Calculated properties

At the DFT-r2SCAN level, In_Sn in SnTe₃ [P4/mmm] (1 in every 8 substituted) shows a DOS within ~0.4 eV of EF of 0.485 states/eV per atom.